compound  space group  case  method  remark  result
O5 Ti1 W1  No. 107  -  PBEsol  doubtful  m_h* (harmonic average over directions) 1.434 m_0
Bi1 O3 Sc1  No. 62  +3% uniaxial strain along [100]  PBEsol  doubtful  m_h* (harmonic average over directions) 0.999 m_0
LaSi2NbO8  I-4m2  +2.4% biaxial strain in the (100) plane  PBE  doubtful  m_h* (harmonic average over directions) 1.129 m_0
P2 Sr2 Zn1  No. 72  -  PBE  -  m_h* (harmonic average over directions) 0.407 m_0
beta-Si3N4  P63/m  at 15 GPa  GFN1-xTB (tight binding)  -  m_h* (harmonic average over directions) 1.592 m_0
orthorhombic ZnSiN2  -  -0.5% biaxial strain in the (001) plane  r2SCAN  -  m_h* (harmonic average over directions) 1.210 m_0; strain energy per atom 0.919 meV/atom; mean in-plane stress (negative in compression) -2.437 GPa
S3 Se5 Sn4  No. 8  +1% uniaxial strain along [100]  r²SCAN+D3(BJ)  doubtful  m_h* (harmonic average over directions) 0.725 m_0
B7 In1 N8  No. 35  -  optB86b-vdW  doubtful  m_h* (harmonic average over directions) 0.693 m_0
Mo1 O12 W3  No. 75  -3% biaxial strain in the (001) plane  PBE  -  m_h* (harmonic average over directions) 1.265 m_0; strain energy per atom 11.12 meV/atom; mean in-plane stress (negative in compression) -4.641 GPa
Pb3SnTe4  P4/mmm  +2.4% biaxial strain in the (001) plane  AM05  -  m_h* (harmonic average over directions) 0.088 m_0; mean in-plane stress (negative in compression) 2.617 GPa
4H-BaMnO3  P63/mmc  -  PBEsol  not the ground state; doubtful: the gap is so narrow that the bands may be inverted  m_h* (harmonic average over directions) 1.906 m_0
Ag2 Ge1 Mg1 S4  No. 82  -  PBEsol  -  m_h* (harmonic average over directions) 0.546 m_0
Bi1 C2 V1  No. 160  -  LDA  doubtful: the gap is so narrow that the bands may be inverted  m_h* (harmonic average over directions) 0.561 m_0
Al2 Ga1 In1 Se6  No. 146  -  PBE  doubtful: the gap is so narrow that the bands may be inverted  m_h* (harmonic average over directions) 0.491 m_0
Al2 La1 O6 Y1  No. 121  at 1.5 GPa  PBE  -  m_h* (harmonic average over directions) 1.060 m_0
CaZrO3  Cm  -1.6% biaxial strain in the (010) plane  PBE  doubtful  m_h* (harmonic average over directions) 2.872 m_0
Cd2 Mg1 O6 Zn3  No. 8  +3.6% biaxial strain in the (100) plane, other dimensions held  PBEsol  -  m_h* (harmonic average over directions) 0.336 m_0; mean in-plane stress (negative in compression) 8.274 GPa
γ-Zn3P2O8  -  -1% uniaxial strain along [010]  PBEsol  -  m_h* (harmonic average over directions) 1.998 m_0; strain energy per atom 0.336 meV/atom; axial stress under uniaxial loading (tensile positive) -0.604 GPa
NaCl-type AgCl  -  +1.5% uniaxial strain along [110], other dimensions held  PBEsol+D3  doubtful  m_h* (harmonic average over directions) 0.625 m_0
F6 In1 K1 Rb2  No. 225  +3.6% biaxial strain in the (001) plane  r2SCAN  -  m_h* (harmonic average over directions) 2.393 m_0; strain energy per atom 11.24 meV/atom; mean in-plane stress (negative in compression) 2.750 GPa
cubic HfO2  No. 225  -  revPBE  -  m_h* (harmonic average over directions) 0.730 m_0
Ag1 In1 S1 Se1  No. 24  on the lattice of AgGaSeS  LAK  -  m_h* (harmonic average over directions) 0.440 m_0
O5 Ta1 V1  No. 31  on the lattice of TaNbO5  LDA  -  m_h* (harmonic average over directions) 2.391 m_0
Ca2 O8 P2 Sr1  No. 166  -  PBEsol  doubtful  m_h* (harmonic average over directions) 1.861 m_0